Computed values

| Formula | Space group | Case | Method | Remark | Result |
|---|---|---|---|---|---|
| O-covered Ir(111) (0.25 ML, fcc sites, 2×2) | - | O atom (bonded to 3 Ir of the surface) of reacted N2O (split into N2 (on Ir) and O (on Ir)), coverage 0.98 per nm² | r2SCAN ΔSCF on r2SCAN+rVV10 geometries | other products may be lower | oxygen 1s electron binding energy below the Fermi level after calibration against a single experimental peak 529.83 eV |
| gas-phase dissociation Ta(NMe2) → Ta + NMe2 | - | - | r2SCAN-D4//ωB97X-D3(BJ) | not checked against measurements; an atom's spin-orbit lowering may be too small | bond dissociation energy (BDE) at 0 K 3.70 eV |
| cleavage of hydrogen from surface-bound CH3NH2, with CH2NH2 and H both staying adsorbed, on RuAl(100) terminated by aluminum | - | - | RPBE//rev-vdW-DF2 | - | transition-state energy relative to the gas-phase reactant 1.01 eV |
| Si2H6* on Si-precovered Ru(0001), 11.8 Si nm⁻² | - | 1.02 nm² cell | r2SCAN+rVV10//rev-vdW-DF2 | the same calculation in rev-vdW-DF2 missed its lab check on clean surfaces; the layer has a lower arrangement that the search missed | adsorption energy, with more negative values meaning stronger binding -0.39 eV |
| cleavage of hydrogen from surface-bound (CH3)3CNH2, with (CH3)3CNH and H both staying adsorbed, on Mo3Si(110) terminated by silicon | - | - | rev-vdW-DF2 | this method missed its lab check | energy barrier for the surface reaction from the adsorbed initial state 1.28 eV; transition-state energy relative to the gas-phase reactant 0.02 eV |
| TiAl | P4/mmm | randomly placed Al vacancies, 5.9 per 100 lattice sites, or 12% of the Al sites, atoms at rest, averaged over directions | PBEsol + Kubo-Greenwood | not checked against measurements | ρ0 42.5 uOhm cm; ratio of residual resistivity ρ0 to defect content 7.2 μΩ cm per % of sites |
| gas-phase reaction SiI3N(C(CH3)(NCH3))(CH3) → SiI2N(C(CH3)(NCH3))(CH3) + I | - | - | PBE0-D3(BJ) | - | enthalpy of reaction at 298 K 266.4 kJ mol⁻¹; entropy change on reaction at a temperature of 298 K and a pressure of 1 bar 159 J/(mol K) |
| Mg-substituted rutile TiO2 (16-f.u. supercell, 1 Mg_Ti, 1 oxygen vacancy) | - | lowest arrangement found, stress-free, space group Cm, the ideal rutile cell's axes a ≤ b | DFT-LDA | not checked against measurements; undoped rutile TiO2 comes out much too soft; includes local shifts around the defects | site-averaged Ti polar displacement δa 0.020 Å; site-averaged Ti polar displacement δb 0.020 Å; average polar displacement of Ti along c 0.040 Å; ionic dipole moment per unit volume from formal charges 8.3 μC/cm² |
| Ru2Al3 | I4/mmm | disorder due to antisite defects, long-range order parameter 0.00, where 1 is ordered and 0 random, atoms at rest, averaged over directions | LDA + Kubo-Greenwood on PBEsol geometries | not checked against measurements; run without spin, though such a defect may be magnetic; the lattice partly rebuilt itself on relaxing; a cell changed shape, which a film might not allow | ρ0 210 uOhm cm |
| low-density non-crystalline InGaZnO4 (mass density 5.24 g/cm³) | - | Ga atom (with a share of the trapped electrons; neighbours O at 1.85, 1.86 and 1.97 Å; nearest metal Ga at 2.67 Å; 1.67 Å from the defect) at an O vacancy (charge 0; the missing O was bonded to 2 Ga and 1 Zn; nearest metals Ga at 1.6 Å, Ga at 1.7 Å, Zn at 2.6 Å, Ga at 3.3 Å and Zn at 3.5 Å) | r2SCAN meta-GGA | not checked against measurements; a learned potential made the glass; with the core hole its sign may differ | Ga 1s XPS binding energy shift (initial-state approximation) referenced to the mean of all Ga sites in the defect-free film 0.25 eV; Ga 1s binding energy shift in the initial-state approximation, relative to the same atom without the defect 0.29 eV |
| gas-phase silylation reaction SiCl(CH3)3 + SiH4 → CH3Si(CH3)2SiH3 + HCl | - | - | PBE0-D3(BJ)//ωB97X-D3(BJ) | not checked against measurements | H(TS) − H(separated reactants) at 298 K on the singlet (S = 0) surface 226.3 kJ mol⁻¹ |
| non-crystalline Ga-Zn oxide of metal composition Ga:Zn = 1:1 | - | O atom (bonded to 1 Ga and 2 Zn; 2.49 Å from the defect) at an O vacancy holding one H (charge -1; as H on metal; the missing O was bonded to 2 Ga and 1 Zn; nearest metals Ga at 1.9 Å, Zn at 1.9 Å, Ga at 2.4 Å, Zn at 3.2 Å and Ga at 3.3 Å) | r2SCAN meta-GGA | not checked against measurements; a learned potential made the glass; metals trap two of the electrons, and in HSE06 such forms are almost never as stable as charge +1; without the cell's charged background, about 0.2 eV higher per unit of positive charge; with the core hole its sign may differ | O 1s XPS binding energy shift (initial-state approximation) referenced to the mean of all O sites in the defect-free film -0.85 eV; O 1s binding energy shift in the initial-state approximation, relative to the same atom without the defect -0.07 eV |
| amorphous In-Ga-Zn oxide (In:Ga:Zn = 5:1:6) | - | Zn atom (bonded to 4 O; 3.01 Å from the defect) at an O vacancy holding one H (charge +1; as H on metal; the missing O was bonded to 2 In and 2 Zn; nearest metals Zn at 1.9 Å, In at 2.0 Å, In at 2.2 Å, Zn at 2.4 Å and Zn at 3.0 Å) | HSE06 on r2SCAN geometries | such values missed their lab check; a learned potential made the glass | C_Q(⁶⁷Zn) 15.1 MHz |
| amorphous Al2O3 with 7.2 OH per nm² | - | O atom (bonded to H and C; donating an H bond to O) of intact adsorbed HCOOH, coverage 0.90 per nm² | r2SCAN ΔSCF on r2SCAN+rVV10 geometries | not checked against measurements; one small patch, and a learned potential made the glass; the surface is metastable, as it has a lower form; at best metastable, as a reacted form is lower; less sure, as electrons probably drifted into a level that the hole pulls down | O 1s core-level shift with respect to the O atom bound to H and C in gaseous HCOOH -1.13 eV; final-state (screening) part of the O 1s shift (relative to O bonded to H and C in gaseous HCOOH) -1.44 eV |
| polar orthorhombic (Pca21) ZrO2 with Ge on 12.5% of the cation sites, with the dopants filling adjacent cation planes in turn, normal to the polar phase's a axis | - | stress-free, Zr28Ge4O64 cell, uniform polarization reversal with oxygen crossing the cation planes, through Pbcm | GGA-PBEsol | the same calculation in r2SCAN+rVV10 missed its lab check; real films switch at far lower fields | intrinsic coercive field from max. dE/dP along the path, forward switching 14.2 MV/cm; intrinsic coercive field for backward switching, from the steepest slope of the energy path 14.5 MV/cm |
| bond scission of adsorbed SiFN(CH3)2 that gives N(CH3)2* and SiF* on the Si-terminated (111) surface of CoSi2 | - | - | rev-vdW-DF2 | not checked against measurements | surface reaction energy ΔE, each adsorbate in its own cell 0.08 eV |